crystal  space group  functional  mean distance from Sc to its 6 nearest neighbours [Å]  mean distance from La to its 6 nearest neighbours [Å]
La₂ScIn₃Te₆ (lanthanum scandium indium telluride)  Cm, monoclinic  r2SCAN meta-GGA  2.992  3.229